| compound | space group | case | method | remark | result |
|---|---|---|---|---|---|
| MnPd14Cu | P4/mmm | neutral Cu-on-Pd antisite (site 1 of 5), 32-atom cell, from the pure elements | r2SCAN+rVV10 | - | defect formation enthalpy ΔHf -0.11 eV |
| Mo2VSnS8 | P3m1 | Sb substituting for Mo (site 1 of 2), 1 in 6 | r2SCAN | doubtful: it includes the strain energy of another functional's geometry | substitution energy 4.43 eV |
| monoclinic Al3 As6 Ga4 Sb1 | Cm | neutral antisite As on the Al sublattice (site 1 of 3), supercell size: 56 atoms | HSE06 | - | computed ε(lowest unoccupied) − ε(highest occupied) 0.227 eV; total magnetization of the cell 0.000 μB; maximum local spin moment 0.000 μB |
| triclinic ordered Sn0.5Si3Ge1.5C2 | P1 | Al on the Si site (site 1 of 6), 1 out of 18 | r2SCAN | - | substitution energy -1.84 eV |
| orthorhombic ordered Cd0.5Hg0.5S0.25Te0.75 | Pmm2 | neutral interstitial Cu atom, 32-atom host supercell, chemical potentials taken from the elemental phases | r2SCAN | - | defect formation enthalpy ΔHf 1.48 eV |
| Fe3N2 | Pnma | (001) surface, 5.5 Å film | HISS | - | computed energy gap 0.00 eV |
| triclinic ordered Ba0.25Sr0.75LaNSe | P1 | - | sX-LDA | - | computed energy gap 1.88 eV |
| ε-Fe5Al8 | - | Bi on the Fe site (13-fold site), 1 out of 10 | PET-OMat-S (machine-learned potential) | - | substitution energy 2.94 eV |
| Fr2BiF6 | P-3m1 | (10-11) surface, 7.6 Å film | r2SCAN-L | doubtful: it includes the strain energy of another functional's geometry | surface energy 0.16 J m⁻² |
| Cs2NH5 | Cm | - | BLYP+D3(BJ) | doubtful: it relaxed to a cell whose proportions differ from the given one's by over 8% | shear sound speed (polycrystalline) 1.112 km/s; Debye temperature (elastic) 138.1 K |
| tetragonal Al4 Co1 Ni1 Ru2 | I4/mmm | - | PBEsol | without LO-TO splitting | top zone-centre optical mode 375 cm^-1 |
| β-Ti3Au | Pm-3n | Cu on the Ti site, 1 out of 24 | vdW-DF | doubtful: it includes the strain energy of another functional's geometry | substitution energy 0.87 eV |